{"compound": "Sb2B9N9HBr3", "space_group": "C2", "method": "r2SCAN+rVV10", "volume [Å³ per atom]": 14.5}
{"compound": "orthorhombic Cu₂SiSeS₂", "space_group": "Imm2, #44", "method": "DFT-r2SCAN", "volume [Å³ per atom]": 18.5}
{"compound": "trigonal Zr₂TaFe₆", "space_group": "P3̄m1, #164", "method": "DFT-r2SCAN", "volume [Å³ per atom]": 14.4}
{"compound": "PtAgC", "space_group": "P3", "method": "DFT-r2SCAN", "volume [Å³ per atom]": 14.1}